formula, symmetry, method, result
Ag1 Ba1 Ge2 In1, I-4m2, r2SCAN, V_zz at the Ba nucleus 3.77 ×10²¹ V/m²; EFG asymmetry parameter η at the Ba site 0.00; abs(C_Q) for Ba 21.5 MHz; highest ν_NQR(Ba) 10.8 MHz; V_zz at the Ag nucleus -3.39 ×10²¹ V/m²; EFG asymmetry parameter η at the Ag site 0.00
Rh6 Ru1 Ti1, P4/mmm, r2SCAN, V_zz at the Ti nucleus -0.66 ×10²¹ V/m²; EFG asymmetry parameter η at the Ti site 0.00; abs(C_Q) for Ti 3.94 MHz; highest ν_NQR(Ti) 0.845 MHz; V_zz at the Ru nucleus 2.01 ×10²¹ V/m²; EFG asymmetry parameter η at the Ru site 0.00
Sr3CuPtO6, C2/c, r2SCAN, V_zz at the Cu nucleus -6.31 ×10²¹ V/m²; EFG asymmetry parameter η at the Cu site 0.32; abs(C_Q) for Cu 33.6 MHz; highest ν_NQR(Cu) 17.1 MHz
Ti4 V1 Zn1, C2/m, r2SCAN, V_zz at the V nucleus 4.18 ×10²¹ V/m²; EFG asymmetry parameter η at the V site 0.72; abs(C_Q) for V 5.25 MHz; highest ν_NQR(V) 1.06 MHz; V_zz at the Zn nucleus 3.01 ×10²¹ V/m²; EFG asymmetry parameter η at the Zn site 0.82
Al4 Cu3 Ga1 Y2, P-4m2, r2SCAN, V_zz at the Y nucleus 4.30 ×10²¹ V/m²; EFG asymmetry parameter η at the Y site 0.48; V_zz at the Ga nucleus -4.45 ×10²¹ V/m²; EFG asymmetry parameter η at the Ga site 0.00; abs(C_Q) for Ga 18.4 MHz; highest ν_NQR(Ga) 9.20 MHz
niobium gallium carbide (Nb2GaC), R-3m, r2SCAN, V_zz at the Nb nucleus 2.57 ×10²¹ V/m²; EFG asymmetry parameter η at the Nb site 0.00; abs(C_Q) for Nb 19.9 MHz; highest ν_NQR(Nb) 3.32 MHz; V_zz at the Ga nucleus -15.5 ×10²¹ V/m²; EFG asymmetry parameter η at the Ga site 0.00
O9 Sr1 V3, C222_1, r2SCAN, V_zz at the Sr nucleus -4.94 ×10²¹ V/m²; EFG asymmetry parameter η at the Sr site 0.35; abs(C_Q) for Sr 36.4 MHz; highest ν_NQR(Sr) 6.01 MHz
Al2 Ni4 Ti3, P-3m1, r2SCAN, V_zz at the Al nucleus -0.86 ×10²¹ V/m²; EFG asymmetry parameter η at the Al site 0.00; abs(C_Q) for Al 3.05 MHz; highest ν_NQR(Al) 0.914 MHz